DFT results

With HSE06+D3(BJ), we obtain for ScSbSeTe2 in C2/m an average volume per atom of 27.9 Å³/atom. Calculations on sodium germyl (NaGeH3) in P21/m with DFT (LDA) yield an average volume per atom of 12.4 Å³/atom.